Simulation summary

DFT (r2SCAN) gives CaHf7S12 (C2, monoclinic) an energy of formation of -1.8 eV/atom.